Computed values

Formula & Space group & Case & Theory & Remark & Result \\
\hline
AlCo & Pm3̄m, No. 221 & Ar interstitial migration & PBEsol on rescaled r2SCAN geometries & not checked against measurements; run without spin, though r2SCAN would give the crystal moments; the small cell strains the interstitial, raising its energy; the small cell strains the saddle, raising its energy & migration energy for three-dimensional diffusion excluding zero-point energy 0.26 eV; migration energy E_m for three-dimensional diffusion including r2SCAN ZPE 0.25 eV \\
threefold-coordinated Si atom (O_3≡Si•) near the interface of SiO₂ on Si(001) (model 3) & - & 3.6 Å into the amorphous SiO2 from interface 2, total charge 0, reaction: Si-H + HCl → Si-Cl + H2 & r2SCAN+rVV10 & one path at one site in one model; not checked against measurements & forward reaction barrier 1.57 eV; reverse activation energy 2.08 eV; ΔE = E_final − E_initial -0.52 eV \\
zinc-blende InP & - & Na_{In}, total magnetization (μB): 1 for q = -1, 0 for q = -2 & DD-r2SCAN & - & ΔQ (-1/-2) 3.83 amu^½ Å; largest shift in atomic position between the relaxed -1 and -2 charge states 0.34 Å \\
HNMe2 adsorbed on bare amorphous Al2O3 & - & molecularly adsorbed at 0.90 per nm² & HSE06-D3//r2SCAN+rVV10 & not checked against measurements; one small patch, and a learned potential made the glass & binding energy to the surface (negative if bound) -1.88 eV \\
SiH₃Cl* dissociation into SiH₂Cl* and H* on the Si-terminated (112) surface of tetragonal WSi₂ with 8.0 preadsorbed Cl atoms per nm² & - & lateral cell area: 1.24 nm² & harmonic transition-state theory on optB88-vdW//rev-vdW-DF2 & the same calculation in rev-vdW-DF2 missed its lab check on clean surfaces' barriers; the layer has a lower arrangement that the search missed; the surface itself rearranges; the layer rearranges into a higher form than its reference, and a lower one may exist; may include a further rebuilding of the surface & log10 of the reactive sticking probability at 300 °C, assuming no blocking by the layer -13.0 \\
GaSb (F-43m) with Si on 3.12% of the Sb sites (5.5×10²⁰ cm⁻³) & - & periodic array of neutral dopants, at the undoped r2SCAN+rVV10 lattice, no spin-orbit coupling & TASK on r2SCAN geometries & not checked against measurements & calculated undoped host band gap 0.891 eV \\
diamond (C) & - & nearest-neighbor Mg_{C}–Ge_{C} pair, charge -1, spin 1/2, about Cs symmetry, nucleus: C with 2 C at 1.44 Å, 1 Mg at 1.81 Å and 1 Ge at 2.01 Å, with the most spin & PBEsol on HSE06 geometries & - & isotropic ¹³C hyperfine coupling constant 107 MHz; dipolar part of the ¹³C hyperfine interaction, (A∥ − A_iso)/2 41.6 MHz; spin-up minus spin-down electron count in the atom's Voronoi cell 0.356 electrons \\
β-Si3N4(0001) with 6.0 NH2 and 6.0 NH per nm² & - & band of the Si-N stretch of NH2 bonded to Si (mixed with the motion of the slab's own bonds; the higher in wavenumber of 2 such; 2 modes per cell) at the reacting site after the step N-HfCl(NH2)2* + NH3 → N-Hf(NH2)3* + HCl (earlier: HfCl4 binds at N-H and loses Cl as HCl, then NH3 replaces the grafted group's Cl with NH2, releasing HCl (twice)), 1.5 nm² cell & rev-vdW-DF2 & the product may have lower forms & mean bond distance of the stretching bonds 1.734 Å \\
Si4O5N2 on Si(001) & - & Si atom (bonded to 1 F at 1.58 Å, 2 O at 1.64 to 1.65 Å and 1 N at 1.75 Å; bonded to the added F; 2.4 Å into the amorphous Si4O5N2 from the interface) at an O vacancy with added F (charge 0; spin moment 1 μB; 2.1 Å into the amorphous Si4O5N2 from the interface) in a stack & PBEsol ΔSCF on HSE06 geometries & atoms' shifts narrowly missed their lab check; one small model of the interface; the frozen core made Si's shifts 12% too large in test molecules & initial-state contribution to the Si 2p core-level shift relative to the same atom without the defect 0.16 eV; final-state (screening) contribution to the Si 2p binding energy shift relative to the same atom in the defect-free structure 0.16 eV \\
homogeneous gas-phase conversion of HfI₄ to Hf(N(CH₃)₂)I3 by ligand exchange with Al(N(CH₃)₂)3 releasing Al(N(CH₃)₂)2I & - & - & ωB97X-D3(BJ) & - & reacting Hf-I bond length in reactant 1 2.64 Å; Mayer bond order of the reacting Hf-I bond in the first reactant 1.26; q_Hirshfeld(Hf) in the first reactant 0.39 e; separation between the Al and N atoms of the second reactant's reacting bond 1.78 Å; Al-N Mayer BO (reacting bond, reactant 2) 1.11; aluminum partial charge in reactant 2 (Hirshfeld scheme) 0.58 e \\
thermal ALD of ScSi on Sc/Si-terminated ScSi(010) (axes c < a < b) from Sc(Me-amd)Cp2, then SiH3N(CH3)2 & - & doses: 10 Pa for 2 s then 100 Pa for 10 s, with 5 s purges, Me-amd: N,N'-dimethylacetamidinate & a mean-field microkinetic model on optB88-vdW//rev-vdW-DF2 (worse than guessing on published processes) & this model missed its lab check; the model has no silicide that is richer in Si; the precursor already loosens a ligand as it lands; the model has no sink for the precursor's carbon, so any that stays limits growth; no growth of ScSi, with solid SiC favoured; that may be false, as this functional puts deposition too far uphill & net growth per cycle (GPC) of Sc at 300 °C 0.00 atoms/nm²; net growth per cycle (GPC) of Sc at 400 °C 0.00 atoms/nm² \\
B4 ZnO & - & nearest-neighbor V_{O}–Mg_{Zn} pair, total magnetization (μB): 1 for q = +1, 0 for q = 0 & HSE06 hybrid DFT & one charge is never the lowest (negative U); the pair isn't bound at some charges; from an extrapolated curve; such barriers missed their lab check, and real ones can be far lower & classical hole-capture energy barrier from the crossing of the configuration-coordinate curves, initial charge 0 0.05 eV \\
hafnon (HfSiO₄) & - & nearest-neighbor V_{Si}–Ti_{Hf} pair, charge -3, spin 1/2, about Cs symmetry, nucleus: Hf with 8 O at 2.05 to 2.27 Å, 2.05 Å from the atom with the most spin & PBEsol on HSE06 geometries & the isotropic part lacks core polarization & isotropic component of the ¹⁷⁷Hf hyperfine tensor -7.11 MHz; ¹⁷⁷Hf anisotropic hyperfine parameter b (A∥ = a + 2b) 2.72 MHz \\
beta-Ga₂O₃ (010) (clean surface) & - & surface O atom (bonded to 3 Ga; level with the adsorbate-free surface's top heavy atom) beside reacted HCl (split into Cl (on Ga) and H (on O)), adsorption density 0.73 nm⁻² & r2SCAN+rVV10 & the surface is metastable, as it has a lower form; other products may be lower & d_min(O–Ga) 1.80 Å; longest O–Ga bond length 2.06 Å \\
pristine Ir(111) & - & ordered monolayer of the carboxylic acid C9H18O2 (R-COOH → RCOO* + ½ H2, R = octyl), 3.93 molecules/nm², 1 per cell & BEEF-vdW on rev-vdW-DF2 geometries & not checked against measurements; a thicker slab probably binds a little more strongly & monolayer formation energy per molecule from the uncoated substrate and the vapor (negative values favorable) -1.00 eV \\
cubic Y₂O₃ & - & Fe_{Y}, charge -2, spin 3/2, on the Y site with 6 O at a mean 2.28 Å, about C1 symmetry, nucleus: Fe with 3 O at 1.96 to 2.14 Å, part of the defect and with the most spin & PBEsol on HSE06 geometries & - & spin-up minus spin-down electron count in the atom's Voronoi cell 3.017 electrons \\
single-silanol-terminated (101) surface of α-cristobalite SiO₂ with a hydroxyl density of 4.9 nm⁻² & - & etch step (*CH2)2(*O)SiF + H2O(g) → (*CH2)2SiF(OH) + *OH (H2O breaking the Si-O back bond; CH2 in place of two of the site's O neighbours), 1.63 nm² slab model & rev-vdW-DF2//r2SCAN+rVV10 & r2SCAN+rVV10 missed its lab check on barriers & E_act (adsorbed reactants → TS) 1.76 eV; transition-state energy relative to the separated reactants 1.11 eV; reverse activation energy 0.79 eV \\
Mo₂C & Pbcn, No. 60 & O at a vacancy trap on the C sublattice, O coordination: 6 Mo, incl. E_f(V_C) vs. elemental C, O source: H₂O, H₂ released & r2SCAN meta-GGA & not checked against measurements & solution energy without ZPE correction 1.71 eV; E_sol (with ZPE) 1.48 eV \\
phosphosilicate glass with one P to eight Si (modelled as Si32P4O74) & - & reaction Si-O + H2S → Si-SH + H-O of one molecule with one Si-O bond, at one 1.62 Å bond picked as typical, with the attacked Si bonded to 4 O, and the leaving O to 2 Si at an angle of 148° to the bond, in the product & r2SCAN+rVV10 & the glass is a bond-switching model & Bader charge on the attacked Si atom 3.13 e; Bader charge q(O) of the leaving atom -1.46 e; q_Bader(S of the molecule) -0.60 e; Bader effective charge of the H atom that undergoes transfer 0.66 e \\
amorphous multicomponent oxide with In, Ga and Zn cations in a mole ratio of 2:1:3 & - & O atom (bonded to 1 In, 1 Ga and 2 Zn; 3.08 Å from the defect) at an O vacancy (charge +2; the missing O was bonded to 2 In and 1 Zn; nearest metals Zn at 2.3 Å, In at 2.3 Å, In at 2.8 Å, In at 3.1 Å and In at 3.2 Å) & r2SCAN meta-GGA & such values missed their lab check; a learned potential made the glass & electric quadrupole coupling constant C_Q of the O-17 nucleus 2.46 MHz; asymmetry η_Q of the quadrupole coupling tensor 0.68 \\
polar orthorhombic (Pca21) ZrO₂ with Ca on 6.25% of the cation sites and compensating vacancies on 3.12% of the O sites & - & film orientation (111), 0% biaxial strain, Zr₃₀Ca₂O₆₂ simulation cell, one quasi-random structure & DFT (PBEsol) & not checked against measurements; the polar phase is strongly distorted & mean static k value at fixed strain 32.4; clamped out-of-plane dielectric constant of the film (static) 34.3; direction-averaged optical permittivity 5.37; low-frequency dielectric constant along [100], the long axis, at constant strain 24.7; ε_22^S (static) 32.0; polar-axis (c) static dielectric constant, strain-clamped 40.6 \\
Mo(110), with half a layer of O in threefold hollows (2×1), then modified (added F: 7.2 per nm²) & - & recoil ejection of F from the surface, kick along the outward normal to the F atom, which has 3 F-Mo bonds to the surface and lies 0.02 Å below the highest atom, 1.12 nm² cell at 0 K & r2SCAN meta-GGA & - & pre-kick mean F-Mo bond length to the surface 2.20 Å; net Bader charge of the kicked fluorine atom prior to recoil -0.64 e; average Bader charge on the bonded Mo neighbours prior to recoil 0.71 e \\
Co substituting for Al at the coincidence interface of NiAl(110) with Si-terminated 3C-SiC(111) & - & one solute atom per 1.16 nm², matched at 10:14 surface cells, rotated by 10.9°, SiC strained by 1.4% and -0.6% & r2SCAN meta-GGA & this method missed its lab check; an idealized interface, with no sites tried inside the SiC; includes a transfer of charge that parted faces wouldn't have & effect of solute on work of separation, per solute atom, Rice-Wang (positive = cohesion-enhancing, negative = embrittling), SiC-side fracture surface carrying the solute 1.89 eV; shift in the work of separation per unit interface area due to segregation, for cleavage leaving the solute on SiC 0.26 J m⁻² \\
amorphous HfF₄ & - & reaction Hf* + 4 F* + 2 H(Me2amd)(g) → Hf vacancy + HfF2(Me2amd)2(g) + 2 HF(g) (Me2amd = N,N'-dimethylacetamidinate) at a top Hf atom (originally bonded to 6 F), A = 1.39 nm² per surface cell & rev-vdW-DF2//r2SCAN+rVV10 & r2SCAN+rVV10 missed its lab check on which materials etch; one site of one small amorphous model & ΔE_rxn per atom removed (overall reaction) 2.94 eV \\